RuCp2 adsorbed on fluorinated monoclinic HfO2(-111), with 18.3 F per nm², coverage 0.76 per nm², intact
functional: RPA@PBEsol//r2SCAN+rVV10
remark: not checked against measurements; the surface is metastable, as it has a lower form
E_ads (negative for stable adsorption): -0.48 eV

Ru (0001), bare, inhibitor layer of N,N-dimethylaniline (bound by PhNMe2 → C8H10N* + ½ H2), slab cell with a surface area of 1.57 nm²
functional: optB88-vdW//r2SCAN+rVV10
remark: r2SCAN+rVV10 missed its lab check on layers' densities and losses
ΔE_rxn per added molecule, 0 → 0.6 nm⁻²: -2.65 eV
ΔE_rxn per added molecule, 0.6 → 1.3 nm⁻²: -2.18 eV
ΔE_rxn per added molecule, 1.3 → 1.9 nm⁻²: -1.27 eV
ΔE_rxn per added molecule, 1.9 → 2.5 nm⁻²: 0.77 eV

cyclo[CCH₂CH₂CHCHCH₂CH₂CH]* + O* → cyclo[CCH₂CH₂CHCHCHCH₂CH]* + OH* on Rh(211)
functional: RPBE//rev-vdW-DF2
remark: not checked against measurements
ΔE_rxn (species adsorbed separately): -0.29 eV

interstitial Cl in amorphous In-Ga oxide (In:Ga = 1:5), at a site where it rests at charge -1 as a chloride ion, with Cl bonded to Ga at 2.38 Å, Ga at 2.56 Å, Fermi level at the conduction band minimum, against ½Cl2
functional: r²SCAN
remark: a learned potential made the glass; not checked against measurements; one site in one model; includes a lasting rearrangement of the glass
formation energy in charge state -1: -0.88 eV